DFT results

formula & symmetry & functional & result \\
\hline
VMn3C & Pm-3m & r²SCAN & average volume per atom 12 Å^3/atom \\
Ba$_{4}$Bi$_{3}$KO & I4/mcm & HSE06 & calculated lowest direct bandgap 1.43 eV \\